Q: What does r2SCAN+rVV10 give for IrFeTa<sub>6</sub> (Pm-3, No. 200)?
A: The enthalpy of formation is -0.23 eV per atom.

Task: estimate the PBEsol result for the (110) surface of CaAuInGa (C2/m) (8.2 Å film).
Answer: work function 3.11 eV

Q: What does PBEsol give for a substitutional niobium impurity at the hafnium site (site 1 of 2) in TiWHf<sub>2</sub>O<sub>8</sub> (Pm, No. 6) (1 in every 4 substituted)?
A: The lattice parameter a is 4.767 Å, the b-axis lattice constant is 3.053 Å, the unit cell dimension c is 9.527 Å, the mean distance between the dopant and its 6 nearest neighbours is 2.003 Å and the atomic volume change ΔΩ/Ω<sub>0</sub> is -0.817 %.

Task: estimate the HSEsol result for ordered Hf<sub>0.5</sub>Zr<sub>0.5</sub>S<sub>1.5</sub>Se<sub>0.5</sub> (C2/m, No. 12).
Answer: m<sub>e</sub>* 0.56 m_e

Q: What does PBEsol give for a substitutional cadmium impurity at the tin site in SnZnAgZr (Pmmm, No. 47) (1 in every 8 substituted)?
A: The energy of substitution is 0.80 eV.

Q: What does HSEsol give for CoLaAs<sub>2</sub> (P4/nmm, No. 129)?
A: The density of states within about 0.2 eV of the Fermi energy is 0.477 states/eV per atom, the electron spin polarization in an energy window around E<sub>F</sub> is 6.14 % and the maximum local spin moment is 0.908 μ_B.

Q: What does PBEsol give for MgHfNi (P-62m)?
A: The enthalpy of formation is -0.16 eV per atom.

Q: What does PBEsol give for a neutral O interstitial in La4Pt (I4/m) (25-atom cell, from the pure elements)?
A: The energy of formation is -5.33 eV.

Task: estimate the PBEsol result for YCaPS (R3m, No. 160).
Answer: mean atomic volume 22.5 A^3/atom

Q: What does HSE06 give for a neutral In vacancy (site 4 of 8) in Au5In8Sb2 (Cm) (45-atom cell) (remark: doubtful)?
A: The density of states within about 0.4 eV of the Fermi energy is 0.276 states/eV per atom.

Q: What does r2SCAN give for SnTiBa<sub>2</sub>S<sub>6</sub> (P4mm, No. 99) (remark: doubtful: the cell and its end members may not have kept one structure)?
A: The ΔH<sub>mix</sub> relative to BaTiS<sub>3</sub> (P4mm) and BaSnS<sub>3</sub> (P4mm) is 43.45 meV per atom.

Q: What does PBEsol+DMFT give for S substituting for O (next to 2 Ni) in Y2Ni2O7 (Fd-3m) (1 in 28)?
A: The largest long-lived d-shell local moment in the paramagnetic state is 1.039 μ_B and the largest equal-time local magnetic moment of any d shell is 1.492 μ_B.

Q: What does PET-MAD-S 1.6 (machine-learned potential) give for neutral boron in an interstitial position in Zn<sub>3</sub>AuSr (I4mm, No. 107) (25-site supercell, all Δμ = 0 relative to the elemental phases)?
A: The energy of formation is 1.58 eV.

Task: estimate the LDA (VWN) result for a substitutional nitrogen impurity at the boron site in Rh<sub>5</sub>Mg<sub>2</sub>B<sub>4</sub> (Fmmm, No. 69) (25% N doping).
Answer: density of states within about 0.4 eV of the Fermi energy 0.352 states/eV per atom

Task: estimate the r2SCAN result for the (100) ordered InCl<sub>0.6</sub>I<sub>0.4</sub> surface (C2/m, No. 12) (t<sub>film</sub> = 6.3 Å).
Answer: computed E<sub>g</sub> 2.20 eV

Task: estimate the r2SCAN+D3(BJ) result for ordered Pd<sub>3</sub>Te<sub>0.5</sub>Se<sub>3.5</sub> (Cm, No. 8).
Answer: mass per unit volume 7.902 g/cc, mean nearest-neighbour (NN) spacing 2.489 Å, lattice parameter a 22.46 Å, b-axis lattice constant 3.777 Å, unit cell dimension c 6.566 Å and cell angle beta (conventional cell) 95.46 degrees

Q: What does LDA give for ScRh2Si2 (I4/mmm)?
A: The mean atomic volume is 14.9 A^3/atom.

Q: What does HSE06 give for the (001) CrWV<sub>3</sub> surface (C2/m, No. 12) (t<sub>film</sub> = 5.8 Å) (remark: doubtful: it includes the strain energy of another functional's geometry)?
A: The surface formation energy is 3.17 J m-2.

Task: estimate the r2SCAN result for ordered Hf<sub>0.25</sub>Ti<sub>0.75</sub>As<sub>0.5</sub>P<sub>0.5</sub> (P3m1, No. 156).
Answer: lattice parameter a 3.598 Å, unit cell dimension c 12.04 Å, mass per unit volume 6.568 g/cc, mean nearest-neighbour (NN) spacing 2.510 Å and smallest interatomic separation 2.446 Å

Q: What does HISS give for the (110) ZrY<sub>2</sub>As<sub>3</sub> surface (I4/mmm, No. 139) (t<sub>film</sub> = 11.2 Å)?
A: The work function is 3.43 eV.

Q: What does HSEsol give for Rb2NaRhCl6 (P-3m1)?
A: The computed E<sub>g</sub> (direct) is 3.584 eV.

Q: What does Stillinger-Weber (force field) give for Zn3CdHgSeTe4 (Pm)?
A: The B<sub>0</sub> is 53 GPa.

Task: estimate the r2SCAN result for the (10-10) Ru<sub>6</sub>Nb<sub>2</sub>TaTi<sub>3</sub> surface (P-3m1, No. 164) (t<sub>film</sub> = 7.6 Å).
Answer: surface formation energy 2.55 J m-2

Q: What does r2SCAN+SOC give for the (100) surface of WAg (Cmme) (9.4 Å film)?
A: The surface formation energy is 2.01 J m-2.